harmonic transition-state theory on RPBE//rev-vdW-DF2 run on reaction PtCl2(CO)2* → PtCl(CO)2* + Cl* on Si-terminated PtSi(011) (axes b < a < c) precovered with 5.7 Cl per nm², supercell area of 1.58 nm² (remark: the saddle has no imaginary mode on a rigid slab; the surface itself rearranges; the saddle is mainly another motion than the bond's breaking; may be too fast, as any rise to the separated fragments isn't counted) finished: common logarithm of the reaction probability per surface collision from the gas phase at 300 °C, layer blocking not included = -38.1
ωB97M-V/SMD//B3LYP-D4 run on water attack facilitated by NH3(aq) on the SiN_x model cluster Si(NHSiH3)2(NH2)-NHSiH3 with rupture of the Si–N bond, 3 added explicit waters, c(etchant) = 1 mol/L, along the associative path (remark: this method missed its lab check; ωB97M-V's Si-N barriers are far below those from measured etch rates) finished: gas-phase electronic energy component of the Gibbs free energy of activation at 25 °C = 22.4 kJ/mol, solvation part of ΔG_act (continuum model, T = 25 °C) = -25.8 kJ/mol, ΔZPE‡ at 25 °C = 9.9 kJ/mol, thermal enthalpy contribution to ΔG‡ at 25 °C = -6.2 kJ/mol, ΔG‡ − ΔH‡ at 25 °C (entropic term, −TΔS‡) = 69.7 kJ/mol
GGA-PBEsol run on a 2-atom Mn cluster on bare WC(0001), ending in W, lowest form found, unreacted with the surface (remark: the same calculation in r2SCAN+rVV10 missed its lab check) finished: energy released per atom when isolated adatoms aggregate into the cluster (positive if exothermic) = 0.11 eV, binding energy of one atom to the rest of the adsorbed cluster, relative to an isolated adatom (positive if bound) = 0.21 eV, average binding energy per atom of the supported cluster, free-atom reference (positive = bound) = 3.60 eV
r2SCAN+rVV10//rev-vdW-DF2 run on surface reaction SiHCl3* → SiHCl2* + Cl* on silicon-terminated CoSi2(111) precovered with 1.3 iPr-amd/nm², 1.49 nm² cell, iPr-amd: N,N'-diisopropylacetamidinate (remark: the same calculation in rev-vdW-DF2 missed its lab check on clean surfaces' barriers; the clean surface's cell may differ in width; it binds differently on the clean surface) finished: TS energy shift, covered minus clean surface, gas-referenced = -0.04 eV
r2SCAN+rVV10 run on α-quartz SiO2(10-10) with 7.6 vicinal silanols per nm², after replacing 5.3 OH per nm² by F, removal of one surface atom as SiF4(g), 1.31 nm² cell (remark: not checked against measurements; an upper bound) finished: ΔE_removal at the most favorable site found, with any ligands drawn from the surface = 5.33 eV
r²SCAN run on GaAlAs2 (P-4m2) with a substitutional Te concentration of 6.8×10²⁰/cm³ (3.12% of As lattice sites), ordered alloy supercell, periodic charge-neutral doping, pristine r2SCAN lattice constants, SOC not included (remark: not checked against measurements) finished: Fermi level position above the conduction band edge of the undoped host in the rigid-band approximation (RBA) at the same electron count = 0.440 eV, rigid-band density of states at the Fermi level of the undoped host at the same electron concentration = 5e+21 per eV per cm³
RPBE on rescaled rev-vdW-DF2 geometries run on inward transport of atomic fluorine at the Mo3Si (110) facet terminated by silicon, 10.3 F/nm² adlayer (7/cell), weakest-bound atom, subsurface ≤ 2.15 Å deep → 2.15–4.3 Å deep, most stable site of each range, rest on the surface (remark: not checked against measurements) finished: ZPE-uncorrected overall barrier = 0.00 eV
PBEsol ΔSCF on r2SCAN+rVV10 geometries run on am-HfO2 with a surface OH concentration of 6.7 per nm², C atom (in C5HF6O2; bonded to O and 2 C; one of 2 alike) of reacted hexafluoroacetylacetone (enol) (split into C5HF6O2 (on Hf) and H (on O)), coverage = 0.84/nm2 (remark: not checked against measurements; one small patch, and a learned potential made the glass; other products may be lower; less sure, as electrons probably drifted into a level that the hole pulls down) finished: core-level C 1s binding-energy shift (relative to C bonded to O and 2 C in gaseous Hhfac, a mean over 2 such atoms) = -2.44 eV
r2SCAN+rVV10 on rev-vdW-DF2 geometries run on bare Ta(110), ordered monolayer of the thiol C18H38S (R-SH → RS* + ½ H2, R = octadecyl), 5.21 molecules per nm², 2 per cell (remark: not checked against measurements) finished: ΔE_rxn per molecule (vs uncoated surface + gas, negative if favourable) = -4.36 eV, φ (uncoated substrate) = 5.02 eV
rev-vdW-DF2 run on decomposition of surface-bound HCOOH to surface-bound COOH and H on Ru(0001) with 2.9 coadsorbed PF3 per nm², supercell area of 1.02 nm² (remark: this method missed its lab check on clean surfaces' barriers; any barrier to entering the layer is left out) finished: E_a,app (from the gas-phase reactant) = -0.60 eV
HSE06 on r2SCAN geometries run on SiC in F-43m, N on C's site at the C core of the 90° Shockley partial, Burgers vector 1/6⟨112⟩, line along ⟨110⟩, glide plane (111), core structure: glide set, with the double-period reconstruction, one defect per 12.3 Å of line (remark: the same calculation in r2SCAN missed its lab check in Si) finished: defect–dislocation interaction energy at defect charge q = +1, with attraction counted as positive = 0.48 eV
PBE0-D3(BJ) on r2SCAN+rVV10 geometries run on In2O3 glass, one H2 molecule, at one cell's bottleneck, in a ring of 4 In and 4 O atoms, centred 1.42 Å from the nearest atom of the undisturbed glass, closest contact H to O 1.79 Å (remark: not checked against measurements; a learned potential made the glass; for the intact gas, which may also react with the glass) finished: overall permeation barrier along the optimal minimum-energy path (MEP) through the glass, referenced to the isolated gas species = 1.89 eV, overall diffusion barrier along the optimal minimum-energy path (MEP) through the glass, referenced to the lowest-energy site = 1.93 eV